DFT results

r²SCAN + T-matrix and Boltzmann transport gives carbon substituting for selenium (C$_{\mathrm{Se}}$) in zinc-blende ZnSe (q = -2, without phonon-carrier scattering) (remark: this method missed its lab check on dopants that give free carriers; the defect's scattering is probably a little low) a threshold defect concentration (lowering the lattice thermal conductivity at 300 K by 10%) of 2.8e+19 cm⁻³ and a threshold defect concentration (lowering the lattice thermal conductivity at 300 K by 50%) of 5.4e+20 cm⁻³.

PBEsol (partly with r²SCAN force constants) + T-matrix and Boltzmann transport gives gold substituting for gallium (Au$_{\mathrm{Ga}}$) in β-gallium(III) oxide in C2/m (oct. Ga site, uncharged, direction-averaged) (remark: the same calculation in r2SCAN missed its lab check) a threshold defect concentration (lowering the lattice thermal conductivity at 300 K by 10%) of 3.8e+19 cm⁻³ and a threshold defect concentration (lowering the lattice thermal conductivity at 300 K by 50%) of 6.1e+20 cm⁻³.

HSE06 (partly with r²SCAN force constants) + T-matrix and Boltzmann transport predicts that chromium substituting for aluminum (Cr$_{\mathrm{Al}}$) in B3 aluminum arsenide (defect charge -1, spin moment 4 μ$_B$, phonon-electron scattering not included) (remark: the same calculation in r2SCAN missed its lab check on dopants that give free carriers; the defect's scattering is probably a little low; leaves out scattering by the defect's spin or reorientation; from a small supercell, whose images affect the defect strongly; the force constants are rough) has a threshold defect concentration (lowering the lattice thermal conductivity at 300 K by 10%) of 1.2e+18 cm⁻³ and a threshold defect concentration (lowering the lattice thermal conductivity at 300 K by 50%) of 1.8e+19 cm⁻³.

HSE06 (partly with r²SCAN force constants) + T-matrix and Boltzmann transport predicts that bromine substituting for oxygen (Br$_{\mathrm{O}}$) in zincite (zinc(II) oxide) (defects of charge +1, no scattering by free electrons or holes, mean over crystal directions) (remark: the same calculation in r2SCAN missed its lab check on dopants that give free carriers; the defect's scattering is probably a little low) has a threshold defect concentration (lowering the lattice thermal conductivity at 300 K by 10%) of 1e+19 cm⁻³ and a threshold defect concentration (lowering the lattice thermal conductivity at 300 K by 50%) of 2.1e+20 cm⁻³.

PBEsol (partly with r²SCAN force constants) + T-matrix and Boltzmann transport predicts that nitrogen substituting for antimony (N$_{\mathrm{Sb}}$) in zinc-blende gallium antimonide (zero net charge) (remark: the same calculation in r2SCAN missed its lab check; the host's gap nearly or wholly closes in this functional; sensitive to a small gap between the defect's levels) has a threshold defect concentration (lowering the lattice thermal conductivity at 300 K by 10%) of 1.3e+19 cm⁻³ and a threshold defect concentration (lowering the lattice thermal conductivity at 300 K by 50%) of 2.1e+20 cm⁻³.